Crystal, Symmetry, System, Method, Remark, Result
"amorphous SiO2 with 4.1 OH per nm², carrying the product of O-H* + Ru(C6H6)(chd) → O-Ru(C6H6)(chd·H)*", -, "reaction Ru(C6H6)(chd·H)* + H2 → RuH(C6H6)* + chd·H2, 1.45 nm² cell, gas at 10 Pa", transition-state theory on optB88-vdW//r²SCAN+rVV10, not checked against measurements; a lower path may exist; one patch of a glass that a learned potential made; the precursor's own reaction is doubtful; the reference surface relaxed to a lower form; the slab has a lower form, "log k (base 10, k in s⁻¹) for the surface reaction from the adsorbed state at 250 °C 1.7"
the gas-phase reaction Ta((CH3)3CN)(N(CH3)2)3 → TaH((CH3)3CN)(N(CH3)2)2 + CH3NCH2, -, -, ωB97M(2)//PBE0-D3(BJ), not checked against measurements, reaction enthalpy at 298 K 186.3 kJ mol⁻¹
amorphous 4:2:3 indium-gallium-zinc oxide, -, "O atom (bonded to 2 Ga and 1 Zn; to 1 In, 1 Ga and 1 Zn without the defect; 3.33 Å from the defect) at an O vacancy (charge +2; the missing O was bonded to 2 In, 1 Ga and 1 Zn; nearest metals Zn at 1.8 Å, Ga at 2.5 Å, In at 2.6 Å, In at 2.7 Å and Zn at 3.5 Å)", HSE06 on r²SCAN geometries, such values missed their lab check; a learned potential made the glass; the structure isn't a minimum in HSE06, ¹⁷O quadrupole coupling C_Q (eQV_zz/h) 4.75 MHz
reaction CN* → C* + N* on Si-terminated TiSi(210) (axes b < c < a), -, -, harmonic transition-state theory on optB88-vdW//rev-vdW-DF2, the same calculation in rev-vdW-DF2 missed its lab check on barriers; the surface itself rearranges, "log10(k_rev/s⁻¹) at 300 °C, per site at unit coverages -2.4"
a-InGaZnO4 surface with an areal OH density of 6.9 × 10¹⁴ cm⁻², -, "reaction O-InMe(dmp)* + H2O → O-In(OH)(dmp)* + CH4 (co-reactant's ligand exchange; following O-H* + InMe2(dmp) → O-InMe(dmp)* + CH4; the grafted In is bonded to two O of the surface; dmp = 3-dimethylaminopropyl), 1.16 nm² cell", transition-state theory on r²SCAN+rVV10, this method missed its lab check on barriers; one patch of a glass that a learned potential made; the barrier may be largely the molecule's release from another site, log10(k/s⁻¹) from the adsorbed state at 400 °C 3.2
the reaction CH2CH* → CH2C* + H* on Ru(10-15), -, -, harmonic transition-state theory on rev-vdW-DF2, this method missed its lab check on barriers, "log10(k1/s⁻¹), forward step, T = 200 °C 10.0; log10(k1/s⁻¹), forward step, T = 300 °C 10.6; log10(k1/s⁻¹), forward step, T = 400 °C 11.0; log10(k_rev/s⁻¹) at 300 °C, per site at unit coverages 4.1"
bare (110) surface of rutile TiO2, -, "Hf atom (in Cl3Hf; bonded to 3 Cl, and to 3 O of the surface) of the adsorbed product of the step HfCl4 → HfCl3* + Cl*, coverage 0.87 per nm²", r²SCAN on r²SCAN+rVV10 geometries, the product may have lower forms, "ground-state Bader charge of Hf 2.50 e; Bader charge on core-ionised Hf, counting the hole's positive charge 2.57 e; change in adsorbate Bader electron population from the ground state to the core-hole state (overestimates electron transfer) 0.46"
gas-phase reaction SnH3(NMe2) → SnH3 + NMe2, -, -, ωB97M-V//PBE0-D3(BJ), not checked against measurements, "DH_298 (bond dissociation enthalpy) 248.3 kJ mol⁻¹; ΔrG (298 K, 1 bar) 198 kJ mol⁻¹; ΔrG (500 K, 1 bar) 164 kJ mol⁻¹; ΔrG (700 K, 1 bar) 131 kJ mol⁻¹"
gas-phase reaction Ga(tBu)3 + H2O → Ga(tBu)2(OH) + isobutane, -, -, ωB97M-V//PBE0-D3(BJ), not checked against measurements, "reaction enthalpy at 298 K -106.4 kJ mol⁻¹; ΔrG (298 K, 1 bar) -120 kJ mol⁻¹; ΔrG (500 K, 1 bar) -129 kJ mol⁻¹; ΔrG (700 K, 1 bar) -138 kJ mol⁻¹"
amorphous In-Zn mixed oxide with a molar In-to-Zn ratio of 1:3, -, "O atom (bonded to 1 In and 3 Zn; 3.32 Å from the defect) at interstitial H (charge -1; as a hydroxyl; nearest metals Zn at 2.2 Å, Zn at 2.4 Å, Zn at 2.4 Å, In at 2.6 Å and Zn at 2.7 Å)", r2SCAN, "not checked against measurements; a learned potential made the glass; it may ionize in a larger cell; metals trap two of the electrons, and in HSE06 such forms are almost never as stable as charge +1; includes a lasting rearrangement of the glass; without the cell's charged background, about 0.2 eV higher per unit of positive charge; with the core hole its sign may differ", "O 1s binding energy shift in the initial-state approximation, relative to the O mean in the pristine film 0.15 eV; initial-state ΔBE(O 1s) vs. the same atom without the defect -0.03 eV"
CHF3 on the hydroxylated (0001) surface of hexagonal La2O3 carrying 10.0 OH groups per nm², -, "coverage 0.83 per nm², intact", HSE06-D3//r²SCAN+rVV10, "not checked against measurements; one of several forms of this termination; the surface is metastable, as it has a lower form", "electronic adsorption energy ΔE_ads, exothermic negative -0.39 eV"
the aqueous cleavage of the Ge-Ge bond of GeH2(GeH3)-GeH3 (a cluster model of germanium) by HF with H3O⁺, -, "3 further explicit waters, etchant at 1 mol/L, its parts already together, direct path with no adduct", ωB97M-V/SMD//B3LYP-D4, this method missed its lab check; the change with temperature is unreliable; ωB97M-V's barriers for Ge and SiGe are far above those from measured etch rates, ΔG‡ at 80 °C (maximum rise in G from the reactants or any prior minimum) 185.5 kJ mol⁻¹; log10 of the Eyring rate constant per bond (s⁻¹) at 80 °C and 1 M preassociated etchant -14.6
copper (Cu), Fm-3m, "palladium replacing copper at the 60-degree (1/2)⟨110⟩ dislocation, Burgers vector 1/2⟨110⟩, line along ⟨110⟩, glide plane (111), one defect per 7.6 Å of line", r²SCAN on PBEsol geometries, this method missed its lab check, binding energy to the dislocation (positive = attractive) 0.17 eV
an isolated pair of neutral Se and Os atoms, -, "lowest electronic state found, the interaction energy over the bare nuclei's repulsion", scalar-relativistic r²SCAN, "not checked against measurements; lacks spin-orbit coupling, which matters here", screening function of the repulsive pair potential at 1.8 Å -2.02e-05; screening function of the repulsive pair potential at 2 Å -0.000179
monoclinic hafnium dioxide, P21/c, "nitrogen–hydrogen complex (N_i–H_i), charge -1, spin 1/2, about C1 symmetry, nucleus: Hf with 7 O at 2.05 to 2.36 Å and 1 N at 2.32 Å, 2.32 Å from the atom with the most spin", DD-PBE0 on HSE06 geometries, this charge is never the stable one; the isotropic part lacks core polarization, ¹⁷⁷Hf Fermi contact hyperfine interaction 37.1 MHz; axial hyperfine constant b of hafnium-177 with A∥ = a + 2b 4.82 MHz
gas-phase reaction cyclo[C(CH2CH3)(SiI3)CHCHCHCH] → cyclo[CHCHCHCHCI(CH2CH3)] + SiI2, -, -, PBE0-D3(BJ), not checked against measurements, "reaction enthalpy at 298 K 284.5 kJ mol⁻¹; ΔS_rxn (298 K, 1 bar) 196 J/(mol K)"
zinc-blende indium(III) arsenide, F-43m, "zinc substitutional on indium, charge -1, no free-carrier scattering, 1e20 defects/cm³, 300 K, relaxation-time approximation", PBEsol (partly with r²SCAN force constants) + T-matrix and Boltzmann transport, the same calculation in r2SCAN missed its lab check on dopants that give free carriers; the defect's scattering is probably a little low; the change in the bonds probably reaches beyond the atoms calculated; the host's gap nearly or wholly closes in this functional, phonon frequency at 50% cumulative lattice thermal conductivity 0.96 THz; MFP below which phonons contribute 50% of the lattice thermal conductivity 320 nm
La on Ta's site in amorphous Ta4N5, -, mean over sites, r2SCAN, not checked against measurements; a learned potential made the glass; some hops differ from the host atom's; only 2 sites gave a value; sites were chosen for an easy hop of the host's atom, "E_bind to an adjacent Ta vacancy (> 0 for attraction) 0.44 eV; Q − Q_self for the vacancy hop, with Ta as the self-diffusing atom (barrier difference less binding) -0.05 eV"
"otherwise H-covered Si(001)-2×1, strained by +1.5% in its plane", -, "reaction Cl* + H* → HCl(g) (recombinative desorption) at the two atoms of one dimer (Si-Cl and Si-H), 2.44 nm² cell", rev-vdW-DF2//r²SCAN+rVV10, not checked against measurements; a bare dimer is flat rather than buckled in some state; on this stretched face a flat dimer may be lower, reaction energy with products at infinite separation 2.81 eV
"GeF3-H + CH3CO3H reaction (Ge–H oxidation, aqueous)", -, "3 further explicit waters, etchant at 1 mol/L, multistep oxidation", r²SCAN-D4/SMD//B3LYP-D4, "this method missed its lab check; no saddle was found, so a constrained structure stands in for it; in ωB97M-V/SMD it lies below a neighboring minimum, so is no barrier from that side", Gibbs free energy difference ΔG at 25 °C of transition state 1 (Ge-O formation accompanied by H transfer) with respect to the sum of the isolated reactants 30.7 kJ mol⁻¹
polar Pca2₁ ZrO2 with cation-site fractions of 6.25% Al and 6.25% Ta, -, "(001) film at -2% biaxial strain, one quasi-random Zr28Al2Ta2O64 cell, single domain, axis 1 the long one and 3 along the polarization as counted from fluorite", r2SCAN, not checked against measurements, C11 403 GPa; C22 385 GPa; C33 395 GPa; C23 149 GPa; C13 123 GPa; C12 171 GPa
"V_O defect in the interface region of a-SiO2 on a-InGaZnO4, interface model 2", -, "3.4 Å into the amorphous InGaZnO4 from interface 2, total charge +2, reaction: H in the O vacancy + H on a nearby anion → the vacancy + H2", HISS, "one path at one site in one model; more than one step, with one saddle converged; not checked against measurements", activation energy of the forward reaction 1.83 eV
reaction Al(acac)(CH3)* → Al(CH3)* + acac* on Rh(111), -, acac: acetylacetonate, r²SCAN+rVV10//rev-vdW-DF2, the same calculation in rev-vdW-DF2 missed its lab check; the slab's lower magnetic state isn't used, "ETS − EIS, with the adsorbed reactant as initial state 1.36 eV"
"SiH2I2 adsorbate on a fluorinated m-ZrO2(-111) slab, 18.0 F atoms/nm²", -, "coverage 0.75 per nm², intact", HSE06-D3//r²SCAN+rVV10, "not checked against measurements; the surface is metastable, as it has a lower form", "electronic adsorption energy ΔE_ads, exothermic negative -0.77 eV"